CuAu-type GaInAs2, Zn atom occupying a Ga lattice site paired with a Si atom occupying an In lattice site (Zn_Ga–Si_In), In and Ga in alternate (001) planes (the real alloy is mostly random), charge 0, C1 symmetry, local vibrational mode: the 2nd highest of 3 by r2SCAN -> isotope shift of the harmonic wavenumber (³⁰Si in place of ²⁸Si at the defect's Si) -9.6 cm-1
3C-SiC, C-on-Si antisite paired with an Al atom occupying a Si lattice site (C_Si–Al_Si), 3C polytype, charge -1, Cs symmetry, local vibrational mode: the 3rd highest of 4, in a phonon gap by r2SCAN (remark: its lab check passed, but had no case like this) -> isotope shift of the harmonic wavenumber (¹³C in place of ¹²C at the defect's C) -3.3 cm-1
wurtzite GaN, Mn atom occupying a Ga lattice site paired with a B atom occupying a Ga lattice site (Mn_Ga–B_Ga), charge +2, Cs symmetry, local vibrational mode: the 6th highest of 8 found about its light atoms, in a phonon gap by r2SCAN (remark: its lab check passed, but had no case like this) -> isotope shift of the harmonic wavenumber (¹⁰B in place of ¹¹B at the defect's B) 5.2 cm-1
zinc-blende AlAs, As vacancy paired with a C atom occupying an As lattice site (V_As–C_As), charge +2, Cs symmetry, local vibrational mode: the 7th highest of 8, in a phonon gap by r2SCAN (remark: its lab check passed, but had no case like this; the structure may be metastable in r2SCAN) -> isotope shift of the harmonic wavenumber (¹³C in place of ¹²C at the defect's C) -1.1 cm-1
wurtzite BeO, interstitial H paired with an O vacancy (H_i–V_O), charge -1, Cs symmetry, local vibrational mode: the highest of 3 by r2SCAN -> isotope shift of the harmonic wavenumber (D in place of the defect's H) -670.5 cm-1, harmonic H/D wavenumber ratio (D in place of the defect's H) 1.392
diamond-cubic Ge, C on a lattice site paired with Al on a lattice site (C_Ge–Al_Ge), at the measured lattice, charge -1, C3v symmetry, local vibrational mode: the highest of 4, mainly a stretch of Al-C by r2SCAN -> isotope shift of the harmonic wavenumber (¹³C in place of ¹²C at the defect's C) -19.1 cm-1
rutile (TiO2), interstitial H paired with a Mg atom occupying a Ti lattice site (H_i–Mg_Ti), charge -1, C1 symmetry, local vibrational mode: the highest of 2, mainly a stretch of O-H by r2SCAN (remark: the perfect host has unstable modes in r2SCAN) -> isotope shift of the harmonic wavenumber (D in place of the defect's H) -968.4 cm-1, harmonic H/D wavenumber ratio (D in place of the defect's H) 1.375, isotope shift of the harmonic wavenumber (¹⁸O in place of ¹⁶O at an O 0.97 Å from the defect's H) -11.3 cm-1
wurtzite ZnO (space group P63mc), Si atom occupying a Zn lattice site paired with a Li atom occupying a Zn lattice site (Si_Zn–Li_Zn), charge +1, Cs symmetry, local vibrational mode: the 3rd highest of 8 found about its light atoms by r2SCAN (remark: its lab check passed, but had no case like this; further local modes may be missing) -> isotope shift of the harmonic wavenumber (³⁰Si in place of ²⁸Si at the defect's Si) -12.2 cm-1
cubic Sc2O3, N atom occupying an O lattice site (N_O), charge +4, C1 symmetry, local vibrational mode: the 2nd highest of 2, an asymmetric O-N-O stretch by r2SCAN (remark: its lab check passed, but had no case like this) -> isotope shift of the harmonic wavenumber (¹⁵N in place of ¹⁴N at the defect's N) -18.8 cm-1
hafnon (HfSiO4), Si-on-Hf antisite paired with a F atom occupying an O lattice site (Si_Hf–F_O), charge 0, C1 symmetry, local vibrational mode: the only one, mainly a stretch of Si-F, in a phonon gap by r2SCAN (remark: its lab check passed, but had no case like this) -> isotope shift of the harmonic wavenumber (³⁰Si in place of ²⁸Si at a Si 1.62 Å from the defect's F) -10.1 cm-1
orthorhombic hafnium oxide (HfO2) (space group Pca21), Y atom occupying a Hf lattice site paired with a Si atom occupying a Hf lattice site (Y_Hf–Si_Hf), charge -1, C1 symmetry, local vibrational mode: the 3rd highest of 3, mainly a stretch of O-Si by r2SCAN (remark: its lab check passed, but had no case like this; may lie within the host's longitudinal optical band) -> isotope shift of the harmonic wavenumber (³⁰Si in place of ²⁸Si at the defect's Si) -3.4 cm-1
wurtzite AlN (space group P63mc), B on Al's site next to Y on Al's site, charge -1, Cs symmetry, local vibrational mode: the 3rd highest of 3, mostly of atoms other than the defect's B, in a phonon gap by r2SCAN (remark: its lab check passed, but had no case like this) -> isotope shift of the harmonic wavenumber (¹⁰B in place of ¹¹B at the defect's B) 1.5 cm-1
bixbyite Y2O3, interstitial O paired with interstitial O (O_i–O_i), charge -2, C1 symmetry, local vibrational mode: the 3rd highest of 4 by r2SCAN (remark: its lab check passed, but had no case like this; may lie within the host's longitudinal optical band) -> isotope shift of the harmonic wavenumber (¹⁸O in place of ¹⁶O at both of the defect's O) -4.6 cm-1, isotope shift of the harmonic wavenumber (¹⁸O in place of ¹⁶O at an O 2.65 Å from the defect's O) -4.2 cm-1